1. HoHg(110)/CuAlS2(110) interface: r2SCAN+rVV10 (remark: this method failed a lab check: work of separation) work of separation 1.77 J/m²
2. MoSi2(001) covered by Ni(111): r2SCAN+rVV10 (remark: this method failed its lab check) work of separation 4.52 J/m², work of adhesion (at most twice the metal's surface energy) 4.52 J/m², contact angle 34 degrees
3. MgH2(100)/AgAlTe2(110) interface: r2SCAN+rVV10 work of separation 0.57 J/m², shortest distance across 1.69 Å, interface dipole -0.73 eV
4. TiAlN2(001) [rock salt (100)]/FeAl3Si2(001) interface: r2SCAN+rVV10 work of separation 2.46 J/m², shortest distance across 2.02 Å, contact potential -2.51 eV